First-principles data

| formula | symmetry | case | functional | remark | result |
|---|---|---|---|---|---|
| niobium germanide Nb10Ge7 | No. 162 | neutral Nb monovacancy (V_Nb) (site 2 of 3), 34-atom supercell | LDA | - | density of states N(E) averaged over approximately EF ± 0.4 eV 0.567 states/eV per atom |
| intermetallic LaNiAl | No. 14 | - | r2SCAN | - | lattice parameter a 5.955 Å; b-axis lattice constant 6.453 Å; unit-cell edge length c 8.182 Å |
| YScCSe | No. 160 | - | r2SCAN | - | mean atomic volume 18.3 A^3/atom |
| Ca3SeC3 | P-6m2 | (11-20) surface, 8.1 Å film | sX-LDA | - | calculated energy gap 1.04 eV |
| hafnium zirconium tantalum sulfide HfZr2TaS8 | No. 12 | Se-for-S substitution (Se_S) (site 3 of 4), site fraction 1/16 | PET-OMat-S (machine-learned potential) | doubtful: it includes the strain energy of another functional's geometry | substitution energy E_sub 0.38 eV |
| titanium gallium carbide Ti3GaC | No. 127 | (100) surface plane, film 5.8 angstroms in thickness | HSE06 | - | calculated energy gap 0.00 eV |
| CuCdGaS3 | Cm | O substituting for S (next to 2 Cd, 1 Cu and 1 Ga), 1 in 18 | HSE06 | - | calculated widest gap in the density of states around EF 1.371 eV; calculated highest occupied to lowest unoccupied eigenvalue gap 1.371 eV |
| TiMn2S6 | - | neutral Mn vacancy in a sheet, 27-atom cell | HSE06 | doubtful | calculated widest gap in the density of states around EF 0.531 eV; calculated highest occupied to lowest unoccupied eigenvalue gap 0.531 eV |
| BiSb3Se4Te2 | P1 | - | DD-RSH-CAM | - | calculated widest gap in the density of states around EF 0.791 eV; calculated highest occupied to lowest unoccupied eigenvalue gap 0.791 eV |
| zinc vanadium oxide ZnV2O6 | No. 38 | - | PBEsol+U | - | GH 16.70 GPa; E_VRH 46.64 GPa; ν_VRH 0.397; polycrystalline longitudinal sound velocity 5.496 km/s; shear sound speed (polycrystalline) 2.275 km/s |
| intermetallic SrTiSn3 | No. 194 | (11-20) surface plane, film 10.4 angstroms in thickness | vdW-DF-cx | doubtful: it includes the strain energy of another functional's geometry | surface energy 1.13 J/m2 |
| Zr2TiSe6 | - | neutral Ti-on-Zr antisite in a sheet, 36-atom cell | HSE06 | - | calculated widest gap in the density of states around EF 0.862 eV; calculated highest occupied to lowest unoccupied eigenvalue gap 0.862 eV |